Simulation summary

crystal & case & functional & remark & Bader net atomic charge (NAC) of Cu [e] & sum of the Bader charges of the ligands [e] & outward displacement of the Cu atom [Å] & shortest bond distance from the Cu atom to the surface [Å] & number of bonds still linking the Cu atom to the surface \\
\hline
(110) surface of CuBr & top Cu atom (originally bonded to 3 Br) carrying 1 py (py = pyridine), 1.78 nm² cell & r²SCAN+rVV10 & the whole slab distorted, so it may not be the real surface & 0.60 & 0.06 & 0.79 & 2.45 & 3 \\